Computed values

a tunnelling model on HSE06 + SOC predicts that Se for Ge in plane 4 (site 3, with 1 Ge and 3 Si as neighbours) at a contact of amorphous Ti0.33(Si,Ge)0.67 on Si0.5Ge0.5, sample 4 has a log₁₀ of contact resistivity ρ_c in Ω-cm² of -9.36.
MP2 (Psi4, basis: jun-cc-pV(Q+d)Z) predicts that the oxidative addition of the H3Si–SH bond to AlH has a binding energy E_b of the complex of 34.19 kJ mol⁻¹.
HSE06 (our DFT code, free layers: 2, k points: 12, layers: 4) predicts that O adsorbed on monolayer Rh on Ir(111) under +3% strain has an adsorption energy E_ads of O at 1/4 monolayer of -2.21 eV and a work-function change Δφ at 1/4 monolayer of 0.61 eV.
r2SCAN predicts that antimony replacing silicon at site 2 (surrounded by 3 Ge and 1 Si) in atomic layer 5 of sample 4 of an amorphous Ni0.50(Si,Ge)0.50 contact on Si0.5Ge0.5 has a dopant-induced volume change ΔV of 9.44 Å^3, a residual energy E_res after removing the dopant of 0.0017 eV and a magnitude of the residual volume change after removing the dopant of 0.33 Å^3.
RPA (GPAW, free layers: 2, layers: 4) predicts that O* on -2%-strained Co/Co/Ni(111) has an adsorption energy E_ads of O at 1/4 monolayer of -2.34 eV and a differential O adsorption energy from 1/4 to 1/2 ML of -1.23 eV.
ωB97M-V (Psi4, def2-TZVPD, basis: jul-cc-pV(5+d)Z) gives (HO)3Si-OH a D(Si–O) of 5.941 eV.
r2SCAN (VASP, four layers) gives an O adlayer on a monolayer Mo film atop Rh on the Ir(111) substrate an adsorption energy E_ads of O at 1/4 monolayer of -4.37 eV and a differential O adsorption energy from 1/4 to 1/2 ML of -4.35 eV.
PET-MAD (a learned potential) gives silicon diffusion from Si³⁺ to Si⁴⁺ via substitutional Ge on the O site in model A of the Si(001)/SiO2 interface (across-type hop 1, ∠Si–O–Si = 118°) an E_final − E_initial for the jump of -0.620 eV.